At the r2SCAN meta-GGA level, Cu2RhZr (space group I4/mmm) shows an interband contribution to ε2 at 0.5 eV of 17, an interband contribution to ε2 at 0.75 eV of 13, an interband contribution to ε2 at 1 eV of 6.7, an interband contribution to ε2 at 1.25 eV of 8.2, an interband contribution to ε2 at 1.5 eV of 12 and an interband contribution to ε2 at 2 eV of 20.
According to r2SCAN meta-GGA, SnPd5Y6 (space group Cmmm) has an interband contribution to ε2 at 3 eV of 6.5 and an interband contribution to ε2 at 5 eV of 10.
At the r2SCAN meta-GGA level, Ni7Si2Sb (space group I4/mmm) shows an interband contribution to ε2 at 3 eV of 8.7 and an interband contribution to ε2 at 5 eV of 8.0.
At the r2SCAN meta-GGA level, ThFe2Ge2 (space group I4/mmm) shows an interband contribution to ε2 at 3 eV of 12 and an interband contribution to ε2 at 5 eV of 10.
According to r2SCAN meta-GGA, In2Pd2Mg3 (space group R-3m) has an interband contribution to ε2 at 3 eV of 12 and an interband contribution to ε2 at 5 eV of 3.5.
According to r2SCAN meta-GGA, GaZn2Ni5 (space group I4/mmm) has an interband contribution to ε2 at 3 eV of 8.2 and an interband contribution to ε2 at 5 eV of 9.4.
According to r2SCAN meta-GGA, SnZn2Ir4Ti (space group P4/mmm) has an interband contribution to ε2 at 3 eV of 18 and an interband contribution to ε2 at 5 eV of 9.4.
According to r2SCAN+rVV10, Ag4BaSb3 (space group P4/mmm) has an interband contribution to ε2 at 0.5 eV of 20, an interband contribution to ε2 at 0.75 eV of 11, an interband contribution to ε2 at 1 eV of 14, an interband contribution to ε2 at 1.25 eV of 12, an interband contribution to ε2 at 1.5 eV of 9.9 and an interband contribution to ε2 at 2 eV of 11.
According to r2SCAN meta-GGA, Pb2Tl2Hg (space group I4/mmm) has an interband contribution to ε2 at 0.5 eV of 46, an interband contribution to ε2 at 0.75 eV of 44, an interband contribution to ε2 at 1 eV of 45, an interband contribution to ε2 at 1.25 eV of 42, an interband contribution to ε2 at 1.5 eV of 40 and an interband contribution to ε2 at 2 eV of 24.
At the r2SCAN meta-GGA level, Ir8Pd (space group I4/mmm) shows an interband contribution to ε2 at 0.5 eV of 251, an interband contribution to ε2 at 0.75 eV of 111, an interband contribution to ε2 at 1 eV of 66, an interband contribution to ε2 at 1.25 eV of 52, an interband contribution to ε2 at 1.5 eV of 46 and an interband contribution to ε2 at 2 eV of 35.
At the r2SCAN meta-GGA level, LaRhGe (space group P21/c) shows an interband contribution to ε2 at 0.5 eV of 77, an interband contribution to ε2 at 0.75 eV of 48, an interband contribution to ε2 at 1 eV of 33, an interband contribution to ε2 at 1.25 eV of 25, an interband contribution to ε2 at 1.5 eV of 24 and an interband contribution to ε2 at 2 eV of 17.
According to r2SCAN meta-GGA, ZnCuMg14 (space group P-6m2) has an interband contribution to ε2 at 0.5 eV of 73, an interband contribution to ε2 at 0.75 eV of 85, an interband contribution to ε2 at 1 eV of 111, an interband contribution to ε2 at 1.25 eV of 62, an interband contribution to ε2 at 1.5 eV of 37 and an interband contribution to ε2 at 2 eV of 12.